First-principles data

Crystal  Space group  Method  Volume [Å³ per atom]
MgTiRhPd  F-43m  r2SCAN  15.1
monoclinic Sr5Ca5Mg2  C2/m, No. 12  r2SCAN  44.3